DFT results

r2SCAN predicts that a freestanding nanowire (growth direction [010], diameter 1.32 nm) of orthorhombic titanium disilicide (TiSi$_{2}$) [Fddd, #70] (a shortest and c longest, Ti$_{27}$Si$_{54}$ per period, 81 atoms in total, 300 K, current parallel to the wire) (remark: not checked against measurements; partly reconstructed from the ideal cut; the k-mesh may miscount a channel) has a G$_{ball}$ of 5.58 G₀, a ballistic conductance per unit area of 0.314 ×10¹⁵ S/m², a Sharvin conductance per unit area relative to the bulk value of 0.529 and an electrical conductivity normalized to the bulk value for the same constant relaxation time of 0.179. RPBE on rescaled r²SCAN geometries predicts that a free-standing 0.73 nm diameter [110] nanowire of Au [Fm-3m] (7 atoms per repeat, 300 K, current along the wire) (remark: not checked against measurements) has a ballistic conductance at E − E$_{F}$ = -0.2 eV of 4.99 G₀, a ballistic conductance at E − E$_{F}$ = -0.1 eV of 5.00 G₀, a ballistic conductance at E − E$_{F}$ = +0.1 eV of 5.51 G₀ and a ballistic conductance at E − E$_{F}$ = +0.2 eV of 6.02 G₀. r2SCAN predicts that a free-standing 1.16 nm diameter [10-10] nanowire of Os [P63/mmc] (36 atoms per repeat, 300 K, current along the wire) (remark: not checked against measurements; magnetic here, unlike the bulk, perhaps spuriously; functionals differ widely on its moments) has a ballistic conductance at E − E$_{F}$ = -0.2 eV of 7.48 G₀, a ballistic conductance at E − E$_{F}$ = -0.1 eV of 6.17 G₀, a ballistic conductance at E − E$_{F}$ = +0.1 eV of 7.74 G₀ and a ballistic conductance at E − E$_{F}$ = +0.2 eV of 7.25 G₀. PBEsol on rescaled r²SCAN geometries predicts that a freestanding nanowire (growth direction [110], diameter 1.15 nm) of cubic copper (Cu) [Fm$\bar{3}$m, #225] (23 atoms per unit cell, T = 300 K, transport along the wire axis) (remark: not checked against measurements) has a G$_{ball}$ of 14.5 G₀, a ballistic conductance per unit area of 1.09 ×10¹⁵ S/m², a Sharvin conductance per unit area relative to the bulk value of 0.918 and an electrical conductivity normalized to the bulk value for the same constant relaxation time of 0.807.